DFT results

We ran RPBE on NH2 on clean Ta(110) (molecular adsorption, coverage 0.81 nm⁻²) (remark: the same calculation in r2SCAN+rVV10 missed its lab check) and found that its electronic adsorption energy ΔE_ads, exothermic negative is -3.36 eV.